First-principles data

elemental ruthenium (space group P6_3/mmc, No. 194), adsorbed H* on the (0001) facet, unreconstructed, with the A step (close-packed, with a square microfacet), on the vicinal (01-19) surface with terraces 10.5 Å wide on average, between A and B steps in turn, one H per 8.1 Å of step, with H in the terrace's middle, bonded to 1 Ru of the terrace | DFT (PBEsol) (remark: not checked against measurements; on a coarse k-mesh; may be a saddle) | energy relative to the most stable mid-terrace site 0.49 eV